Calculated properties

Formula, Case, Functional, Remark, Initial-state O 1s core-level binding energy shift relative to the O average in the defect-free film [eV], "O 1s BE shift (initial state only, same atom, defective minus pristine) [eV]"
a-InGaZnO₄ model prepared by cooling at 270 K/ps, "O atom (bonded to 1 In and 3 Zn; 3.06 Å from the defect) at interstitial H (charge -1; as a hydroxyl; nearest metals Zn at 2.1 Å, Ga at 2.3 Å, Ga at 2.5 Å, In at 2.9 Å and In at 3.2 Å)", DFT-r2SCAN, "not checked against measurements; a learned potential made the glass; metals trap two of the electrons, and in HSE06 such forms are almost never as stable as charge +1; includes a lasting rearrangement of the glass; without the cell's charged background, about 0.2 eV higher per unit of positive charge; with the core hole its sign may differ", -0.10, 0.05